DFT results

[SevenNet-l3i5 (machine-learned potential)] InBTeF₄ in F4̄3m (remark: without LO-TO splitting): highest Γ-point phonon frequency = 989 1/cm